Computed values

r2SCAN+D3(BJ) run on Zr3Hf2Se4Te6 (Cm), nanosheet, 2 layers finished: density of states within about 0.2 eV of the Fermi level = 0.143 states/eV per atom
rVV10 run on ordered MoS0.5Te1.5 (Pmn21) finished: formation energy = -0.35 eV per atom
PBEsol run on Al3Rh3IrCo2Ti3 (Imm2) finished: longitudinal speed of sound in a polycrystal = 6.221 km/s, transverse speed of sound in a polycrystal = 3.260 km/s, elastic Debye temperature = 458.2 K
PBEsol+DMFT run on Co3V (R-3m), (0001) surface plane, 8.0 Å film finished: computed band gap = 0.00 eV
HSE06 run on Ta5Ru3 (P4/mmm), Sc substituting for Ta (site 3 of 3), 1 in 20 (remark: doubtful: the cells may differ in a second way, such as a distortion that only some of them made, so their differences needn't come from the stated change) finished: substitution energy = -1.12 eV
r2SCAN run on Zn11Ca (I41/amd), neutral Zn vacancy (site 3 of 3), 24-atom cell, Ca-rich finished: formation energy = 0.63 eV
PET-MAD-S 1.6+D3(BJ) (machine-learned potential) run on ReSTe (P-1) finished: lowest optical phonon at the zone centre (negative if imaginary) = 103.2 cm⁻¹
MACE-MPA-0 (machine-learned potential) run on Sb3As (R-3m) finished: volume = 30.0 Å³ per atom